Calculations on Hf on Al's site at the 1/2⟨110⟩ 60° dislocation in Al (space group Fm-3m) (Burgers vector 1/2⟨110⟩, line along ⟨110⟩, glide plane (111), one defect per 8.5 Å of line) with DFT (PBEsol) yield a nearest-neighbor distance of Hf at the dislocation core of 2.78 Å, a net charge of Hf at the dislocation core from Löwdin population analysis of 0.08 e, a distance of the lowest-energy site from the dislocation core centre of 2.8 Å and an excess Voronoi volume of its most stable site in the clean dislocation core of 8.2 %.